DFT results

crystal, space group, case, theory, remark, result
Ag₅Te₂Se, C2/c, "(0 1 0) facet, 13.4 Å slab", DFT-r2SCAN, -, average DOS within approximately ±0.2 eV of the Fermi level 0.435 states/eV per atom
Li2HgSiSe4, I-42m, "(100) surface, 5.7 Å film", DFT-HSE06, -, electron affinity χ 3.75 eV
Fr₂NbBr₆, Fm3̄m, -, DFT-r2SCAN, -, heat of formation -1.65 eV/atom
V₅IrGa₂, I4/mmm, -, DFT-HSE06, -, calculated bandgap 0.00 eV
CuTeSeCl, P2₁/c, "2D slab, 2-layer stack", HSE06+D3, -, electron affinity χ 4.00 eV
Na₂PbMnCl₆, R3, "Se dopant on a Cl site (Se_{Cl}) (site 1 of 2), 1/24 substitution", r2SCAN+rVV10, doubtful: it includes the strain energy of another functional's geometry, ΔE_sub 2.78 eV
Ag₆Al, R3̄, "(0001) facet, 4.7 Å slab", DFT-r2SCAN, -, calculated bandgap 0.00 eV
Co₃NiGe₈, C2, "neutral Ge self-interstitial (Geᵢ), 36-atom supercell, referenced to the pure elements", MACE-MPA-0 (machine-learned potential), -, energy of formation 2.27 eV
Ca₂RhNi₃Sb₄, C222, "Fe dopant on a Ni site (Fe_{Ni}) (4-fold site), 1/9 substitution", HSE03, -, average DOS within approximately ±0.4 eV of the Fermi level 0.420 states/eV per atom; spin polarization near the Fermi level 1.40 %; total magnetization of the cell 3.21 Bohr magnetons; largest on-site spin moment 3.166 Bohr magnetons
Ti2Ir2Co2GaAl, P-4m2, "neutral Co-on-Ti antisite (site 2 of 2), 32-atom cell", DFT-PBEsol, -, mean radial shift ⟨Δr⟩ of the defect's first neighbours (negative if inward) -0.028 Å; displacement d_max of the most displaced host atom 0.036 Å
WMoS₃Se, -, "neutral S antisite on the W site (S_{W}) in a sheet, supercell of 36 atoms", DFT-r2SCAN, doubtful, electron affinity χ 5.12 eV
SnTiS₂Te₂, Imm2, -, PET-MAD-S 1.6 (machine-learned potential), -, Voigt–Reuss–Hill shear modulus 13.85 GPa; Hill-averaged Young's modulus 36.36 GPa; frequency of the highest optical mode at Γ in the computed cell 338.3 cm-1; Poisson's ratio (Voigt–Reuss–Hill average) 0.312; polycrystalline longitudinal elastic wave velocity v_l 3.172 km/s; transverse sound velocity v_t of the polycrystalline aggregate 1.657 km/s